Simulation summary

PBEsol predicts that the Sb_Bi defect in CaBiS2Cl (C2/m, monoclinic) (substituted fraction x = 1/6) has a substitution energy of 0.25 eV. TM predicts that the Rh_Cu defect (next to 8 Cu) in D03 Cu3Al (substituted fraction x = 1/24) (remark: doubtful: it includes the strain energy of another functional's geometry) has a substitution energy of -0.57 eV. SevenNet-0 (machine-learned potential) gives the As_N defect in ScZrN2 (R-3m, rhombohedral) (substituted fraction x = 1/14) a substitution energy of 4.02 eV. LDA predicts that the Cd_Ga defect (next to 1 Ga, 5 Hf and 3 Zn) in Hf3ZnGa3 (C2/m, monoclinic) (substituted fraction x = 1/18) (remark: doubtful: it includes the strain energy of another functional's geometry) has a substitution energy of 1.26 eV. PET-OMat-S (machine-learned potential) gives the As_Si defect (next to 3 Mo, 5 Si and 2 W) in ordered W0.75Mo0.25Ge0.5Si1.5 (C2/m, monoclinic) (substituted fraction x = 1/18) a substitution energy of 1.02 eV. r2SCAN predicts that the In_Cd defect (site 2 of 2) in Cd2ZnSe3 (P3m1, trigonal) (substituted fraction x = 1/8) has a substitution energy of 1.00 eV. LDA gives the P_S defect (3-fold site) in Al5S8 (F-43m, cubic) (substituted fraction x = 1/32) (remark: doubtful: it includes the strain energy of another functional's geometry) a substitution energy of 0.94 eV. PBEsol+D3 gives the Cl_Se defect in Ga2SeTe2 (Cc, monoclinic) (substituted fraction x = 1/6) (remark: doubtful: it includes the strain energy of another functional's geometry) a substitution energy of -0.08 eV. PET-OMat-S (machine-learned potential) predicts that the Zr_Ti defect in TiCo2Pt (P42/mmc, tetragonal) (substituted fraction x = 1/8) has a substitution energy of 0.21 eV. PET-OMAD-S (machine-learned potential) predicts that the Ta_Mo defect in ordered W0.875Mo0.125 (R-3m, rhombohedral) (substituted fraction x = 1/4) has a substitution energy of -0.31 eV. r2SCAN predicts that La substituting for Sr in BaSrZnAl (R3m) (1 in 7) has a substitution energy of 0.02 eV. PBEsol gives the Ti_Mn defect in Cu2InMnSe4 (I-42m, tetragonal) (substituted fraction x = 1/4) a substitution energy of -1.55 eV.